DFT results

RhW4 (I4/mmm); DFT (PBEsol); lowest optical phonon at the zone centre (negative if imaginary): 99.24 cm⁻¹
Ga3AlPN3 (Pm); SG4; lowest optical phonon at the zone centre (negative if imaginary): 88.41 cm⁻¹
PdNiTi4 (P4/mmm); HSE06 hybrid DFT; lowest optical phonon at the zone centre (negative if imaginary): 110.0 cm⁻¹
RhZrHf2 (P4/mmm); DFT (PBEsol); lowest optical phonon at the zone centre (negative if imaginary): 84.40 cm⁻¹
B2 CoGa (Pm-3m), +2.25% shear strain between [001] and [110]; HSE06 hybrid DFT; lowest optical phonon at the zone centre (negative if imaginary): 226.3 cm⁻¹
stannite copper cadmium tin selenide (I-42m); SOGGA; lowest optical phonon at the zone centre (negative if imaginary): 40.87 cm⁻¹
Mg2HgSSe2 (P3m1); PET-MAD-S 1.6 (machine-learned potential); lowest optical phonon at the zone centre (negative if imaginary): 32.36 cm⁻¹
PbCd3TeSSe2 (Cm); r2SCAN meta-GGA; lowest optical phonon at the zone centre (negative if imaginary): 41.45 cm⁻¹; mean electronic relative permittivity: 7.185; long-wavelength refractive index (mean over directions): 2.680
AlIn2GaN4 (Cmmm); SevenNet-0 (machine-learned potential); lowest optical phonon at the zone centre (negative if imaginary): -213.2 cm⁻¹
Mg2Zn2STe3 (Pmm2), +3% uniaxial strain along [100]; r²SCAN+D4; lowest optical phonon at the zone centre (negative if imaginary): 49.92 cm⁻¹; mean electronic relative permittivity: 5.997; long-wavelength refractive index (mean over directions): 2.449
orthorhombic dicadmium stannate; r2SCAN meta-GGA; lowest optical phonon at the zone centre (negative if imaginary): 76.91 cm⁻¹; mean lattice thermal conductivity at 300 K: 6.993 W/(m K); mean lattice thermal conductivity at 300 K with a single isotope of each element: 7.069 W/(m K)
Ba3SrHf4O12 (Amm2), +3.6% biaxial strain in the (001) plane; DFT (PBEsol); lowest optical phonon at the zone centre (negative if imaginary): -54.76 cm⁻¹; mean electronic relative permittivity: 4.681; long-wavelength refractive index (mean over directions): 2.163
PbCdF6 (R-3); r2SCAN meta-GGA; lowest optical phonon at the zone centre (negative if imaginary): 91.58 cm⁻¹; mean electronic relative permittivity: 2.519; long-wavelength refractive index (mean over directions): 1.587; birefringence (extraordinary less ordinary index): 0.033
In2AlAs2Bi (Cm); PET-OMat-S (machine-learned potential); lowest optical phonon at the zone centre (negative if imaginary): 36.76 cm⁻¹; mean lattice thermal conductivity at 300 K: 4.216 W/(m K); mean lattice thermal conductivity at 300 K with a single isotope of each element: 4.218 W/(m K)
W2TaTi (Pmmm); SevenNet-l3i5 (machine-learned potential); lowest optical phonon at the zone centre (negative if imaginary): 99.22 cm⁻¹
RbCsSb2F8 (C2); r2SCAN meta-GGA; lowest optical phonon at the zone centre (negative if imaginary): 26.57 cm⁻¹; mean electronic relative permittivity: 2.285; long-wavelength refractive index (mean over directions): 1.512